DFT results

PBE+D3(BJ) predicts that Nb2Pt2SSe7 (Pm) has a mean distance from Nb to its 8 nearest neighbours of 2.698 Å. DFT-PBE predicts that Ta5NbW6 (No. 8) has a mean distance from Nb to its 8 nearest neighbours of 2.811 Å and a mean distance from Ta to its 8 nearest neighbours of 2.820 Å.